compound & space group & system & functional & remark & result \\
\hline
CdCl3 & C2 & - & r2SCAN & doubtful: it relaxed to a cell whose proportions differ from the given one's by over 8% & average volume per atom 28.8 Å³ per atom \\
Zr6AgAu intermetallic & Pm-3 & constrained to the Ti6AgAu lattice & LDA & - & theoretical bandgap energy 0.00 eV \\
Y2Ni3 intermetallic & Cmce & - & r²SCAN+rVV10 & - & E_f -0.37 eV/atom \\
barium platinum palladium arsenide Ba2Pt2Pd2As3 & I-4m2 & - & PET-MAD-S 1.6 (machine-learned potential) & without LO-TO splitting & highest-frequency Γ mode without LO–TO splitting 216 1/cm \\
sodium calcium arsenide NaCaAs & F-43m & - & HSE06 & - & average volume per atom 27.8 Å³ per atom \\
chromium platinum gold phosphide CrPt4AuP & P4/mmm & - & r2SCAN & without LO-TO splitting & highest-frequency Γ mode without LO–TO splitting 337 1/cm \\
ordered MoS0.5Se1.5 & Pmn21 & - & HSE06+D3 & - & average volume per atom 19.5 Å³ per atom \\
titanium platinum sulfide TiPt3S8 & C2/m & - & rVV10 & - & E_f -0.68 eV/atom \\
ordered Ba0.5Sr0.5Zn2O3 & C2/m & - & HSE06 & - & theoretical minimum direct energy gap 2.869 eV \\
Ba2SrPbS4 & P2/m & on the lattice of Ba2SrCaS4 & GLLB-SC & doubtful & electron effective mass 0.51 m0 \\
Sc4FeCu3 intermetallic & Pmmm & - & r2SCAN & doubtful: it includes the strain energy of another functional's geometry & E_f -0.17 eV/atom \\
cesium sodium bismuth selenide CsNa2BiSe4 & I-42m & - & r2SCAN & doubtful & harmonic average of the effective mass of holes over crystal directions 1.813 m0 \\
Fe4C3O & R-3m & - & PBEsol & - & E_f 0.07 eV/atom \\
TiRhCoCd intermetallic & F-43m & - & PBEsol & - & compression modulus 189 GPa \\
Sc3CoPb3Ge2 & P-62m & - & PBEsol & without LO-TO splitting & highest-frequency Γ mode without LO–TO splitting 220 1/cm \\
Co2PtAl4 intermetallic & Imm2 & - & HSE03 & - & N(E) within ~0.2 eV of EF 0.275 states/eV per atom \\
yttrium cobalt boride YCo3B2 & P6/mmm & - & LDA & - & N(E) within ~0.2 eV of EF 0.531 states/eV per atom \\
WV2Ge2Si4 & C2/m & - & PET-MAD-S 1.6 (machine-learned potential) & - & lowest zone-center optical phonon frequency (negative if imaginary) 153.1 1/cm \\
Pd2AuTl & P42/mmc & at 6 GPa & r2SCAN & - & (V − V0)/V0 -3.879 % \\
ordered Hf2Fe2AuRhAl0.5In1.5 & Fmm2 & - & r2SCAN & - & theoretical bandgap energy 0.00 eV \\
Zn2CdSe3 & Cmc21 & - & HSE06 & - & average volume per atom 25.0 Å³ per atom \\
GeSi5 & P2/c & +2% equibiaxial strain in (001) & MACE-MPA-0 (machine-learned potential) & - & E_strained − E_unstrained 6.373 meV atom⁻¹; mean in-plane stress σ∥ (positive = tensile) 2.446 GPa \\
Mo2VReTe8 & Imm2 & +1% biaxial strain in the (010) plane & GW (G0W0 from r²SCAN) & - & theoretical minimum direct energy gap 1.024 eV \\
CsClF2 & R-3m & - & HLE17 & doubtful & harmonic average of the effective mass of holes over crystal directions 5.976 m0 \\